Computed values

Crystal, System, Theory, Remark, Result
oxidation of the Si–Sn bond in the SiGeSn cluster model SiH2(OH)-SnH3 by HO2⁻ in water, "3 further explicit waters, etchant at 1 mol/L, multistep oxidation", PBE0-D3(BJ)/SMD//B3LYP-D4, this method missed its lab check, "relative Gibbs energy of the pre-reactive complex (25 °C, separated reactants as zero) -17.7 kJ mol⁻¹; Gibbs free energy of the first transition state (Si-O bond formation) relative to the separated reactants at 25 °C 21.6 kJ mol⁻¹; free-energy difference at 25 °C (first intermediate, an adduct, minus separated reactants) -2.8 kJ mol⁻¹; ΔG of TS2 vs. separated reactants (Si–Sn cleavage, 25 °C) 4.3 kJ mol⁻¹; free energy of intermediate 2, with the bond cleaved and a new group on the centre, relative to the isolated reactants at 25 °C -45.1 kJ mol⁻¹; Gibbs energy of the third transition state relative to the separated reactants (Sn-O forms and O-O breaks, 25 °C) -9.7 kJ/mol"
"aqueous cleavage of the Si-O bond of SiH-O at a corner of the cage Si4O6, whose other corners bear H (a cluster model of hydrogen silsesquioxane) by F⁻", "3 further explicit waters, etchant at 1 mol/L, associative path", ωB97M-V/C-PCM//B3LYP-D4, this method missed its lab check, "relative Gibbs energy of the pre-reactive complex (25 °C, separated reactants as zero) 46.7 kJ mol⁻¹; ΔG of the adduct intermediate with respect to the separate reactants at 25 °C -6.1 kJ mol⁻¹; ΔG of TS2 vs. separated reactants (Si–O cleavage, 25 °C) 0.2 kJ mol⁻¹; product-complex free energy at 25 °C, referenced to the free reactants -62.8 kJ mol⁻¹"